Q: What does r²SCAN give for tetragonal SrRh2P4 (strontium rhodium phosphide) in I4/mmm?
A: The formation energy is -0.9 eV/atom.

Q: What does r2SCAN+rVV10 give for orthorhombic Tl2SeOF4 in Cmcm?
A: The electrons per atom (filled shells, O 2p) is 4.8, the band centre from the valence band top (filled shells, O 2p) is -2.39 eV, the electrons per atom (filled shells, F 2p) is 5.6 and the band centre from the valence band top (filled shells, F 2p) is -3.30 eV.

Task: estimate the r²SCAN result for tetragonal Ba2Al7Ge (barium aluminum germanide) in P-4m2.
Answer: electrons per atom (filled shells, Ba 5p) 5.9, band centre from the Fermi level (filled shells, Ba 5p) -13.76 eV, electrons per atom (filled shells, Al 3p) 2.3, band centre from the Fermi level (filled shells, Al 3p) -3.02 eV, electrons per atom (filled shells, Ge 4s) 1.5 and band centre from the Fermi level (filled shells, Ge 4s) -8.34 eV

Task: estimate the r2SCAN+rVV10 result for tetragonal Rb2PBr5 in I4mm.
Answer: energy above hull 27 meV/atom, cohesive energy 2.75 eV/atom and density 3.65 g/cm³

Q: What does r²SCAN give for cubic Be4TeO7 in F-43m?
A: The mean Bader charge (Be) is 1.76 e, the mean Bader charge (Te) is 3.56 e and the mean Bader charge (O) is -1.52 e.

Task: estimate the r²SCAN result for Pd3GaAs in Pmc21.
Answer: mean interband ε2 from 800 to 2500 nm 39

Q: What does r2SCAN shifted to the HSE06 gap give for trigonal BaZrTeO6 in P-31c?
A: The onset of direct absorption at 1 per μm is 5.30 eV, the calculated onset above band gap is 0.69 eV, the onset of direct absorption at 10 per μm is 5.70 eV, the direct absorption at 589 nm is 0.00 per μm and the efficiency of an ideal solar cell 0.5 μm thick by direct absorption is 0.0 %.

Task: estimate the r²SCAN result for tetragonal intermetallic CaPt2In7 in I4/mmm.
Answer: interband ε2 (3 eV) 10 and interband ε2 (5 eV) 5.6

Task: estimate the HSE result for rhombohedral La2CuRhO6 (lanthanum copper rhodium oxide) in R-3.
Answer: calculated band gap 0.8 eV

Q: What does r²SCAN give for ScNi2 in Fd-3m?
A: The interband ε2 (3 eV) is 12 and the interband ε2 (5 eV) is 9.2.

Q: What does r²SCAN give for tetragonal intermetallic NbFeRh6 in P4/mmm?
A: The plasma frequency is 5.17 eV, the rms Fermi velocity is 4.80 ×10⁵ m/s, the resistivity times mean free path is 9.51 ×10⁻¹⁶ Ω m², the lowest plasma frequency is 4.88 eV, the highest plasma frequency is 5.31 eV and the resistivity times mean free path along best axis is 9.19 ×10⁻¹⁶ Ω m².

Q: What does r²SCAN give for monoclinic intermetallic Sr5PtAg in P2_1/m?
A: The volume is 40 Å³/atom.

Q: What does r²SCAN give for monoclinic MnFe2Se4 (manganese iron selenide) in C2/m?
A: The mean Bader basin volume (Mn) is 11.7 Å³, the mean Bader basin volume (Fe) is 11.5 Å³ and the mean Bader basin volume (Se) is 28.7 Å³.

Q: What does r²SCAN give for tetragonal CaNiAs2 (calcium nickel arsenide) in I4/mmm?
A: The formation energy is -0.8 eV/atom.

Q: What does r²SCAN give for orthorhombic intermetallic Ca2Pd2Au in Immm?
A: The electrons per atom (filled shells, Pd 4d) is 9.6, the band centre from the Fermi level (filled shells, Pd 4d) is -2.81 eV, the electrons per atom (filled shells, Au 5d) is 9.8 and the band centre from the Fermi level (filled shells, Au 5d) is -4.61 eV.

Q: What does r2SCAN+rVV10 give for monoclinic C19H18FNO in P2_1?
A: The electron mass (along a) is 9.6 m_e and the electron mass (along b) is 36 m_e.